Simulation summary

We ran r²SCAN+rVV10 on the band of the umbrella of CH3 bonded to C (mixed with the antisymmetric deformation of CH3 bonded to C; one mode per cell) at the reacting site before the step Et* + H* → C2H6 (earlier: C2H6 dissociates at a bond to H) on bare Rh(111) (1.0 nm² cell) (remark: such values missed their lab check in r2SCAN+rVV10) and found that its harmonic vibrational wavenumber ν̃ is 1399 1/cm.
When the band of the bend of OH bonded to three Hf (the higher in wavenumber of 2 such; one mode per cell) at the reacting site before the step O-H* + O-HfCl3* → (O)2HfCl2* + HCl (earlier: HfCl4 binds at O-H and loses Cl as HCl; one surface proton had also moved) on hydroxylated m-HfO2(001) with 7.6 bridging OH/nm² (1.1 nm² cell) is calculated with DFT-PBEsol (remark: such values missed their lab check in r2SCAN+rVV10), the harmonic vibrational wavenumber ν̃ is 807 1/cm.
We ran DFT-PBEsol on the band of the antisymmetric C-H stretch of CH2 bonded to C and Si (mixed with the C-H stretch of CH2 bonded to two C; one mode per cell) at the reacting site before the step O-H* + O-Si(nPr)Cl2* → (O)2Si(nPr)Cl* + HCl (earlier: Si(nPr)Cl3 binds at O-H and loses Cl as HCl) on a-SiO2 with 4.1 surface OH sites per nm² (1.5 nm² cell) (remark: such values missed their lab check in r2SCAN+rVV10; one small patch, and a learned potential made the glass) and found that its harmonic vibrational wavenumber ν̃ is 2971 1/cm.
When the band of the symmetric N-H stretch of NH2 bonded to two Mo (2 modes per cell) at the reacting site after the step N2H4 → NH2* + NH2* (N2H4 dissociates at its N-N bond) on pristine Mo(110) slab (1.1 nm² cell) is calculated with r²SCAN+rVV10 (remark: such values missed their lab check in r2SCAN+rVV10; the product may have lower forms), the intensity-weighted band centre (harmonic) is 3403 1/cm, the anharmonic frequency (Morse estimate) is 3234 1/cm and the harmonic wavenumber with deuterium substituted for hydrogen is 2458 1/cm.
When the band of the skeletal bend at C bonded to Ni, O and Ru (mixed with the skeletal bend at Ni bonded to three C and three Ru; the lower in wavenumber of 2 such; one mode per cell) at the reacting site after the step Ni(CO)4 → Ni(CO)3* + CO* on pristine Ru(0001) slab (1.0 nm² cell) is calculated with r²SCAN+rVV10 (remark: such values missed their lab check in r2SCAN+rVV10; the product may have lower forms), the harmonic vibrational wavenumber ν̃ is 306 1/cm.
When Si on Ge's site next to a vacancy of O in rutile GeO2 (P42/mnm) (charge 0, C2v symmetry, local vibrational mode: the 2nd highest of 2, in a phonon gap) is calculated with RPBE at r²SCAN's lattice (remark: its lab check passed, but had no case like this; may lie within the host's longitudinal optical band), the ω_harm is 468 1/cm.
We ran rev-vdW-DF2 on the band of the O-H stretch of OH bonded to Ga (one mode per cell) at the reacting site before the step O-HfCl3* + H2O → O-HfCl2(OH)* + HCl (earlier: HfCl4 binds at O-H and loses Cl as HCl) on a-InGaZnO4 with 6.9 surface OH sites per nm² (1.2 nm² cell) (remark: such values missed their lab check in r2SCAN+rVV10; one small patch, and a learned potential made the glass; other bonds also changed, which the equation doesn't show) and found that its harmonic vibrational wavenumber ν̃ is 3665 1/cm.
We ran HSE06 at r²SCAN's lattice on a F-on-Te substitution in CdTe (cadmium telluride) (charge +1, C2v symmetry, local vibrational mode: the 2nd highest of 2) and found that its harmonic vibrational frequency (64-site supercell, single k-point) is 202 1/cm.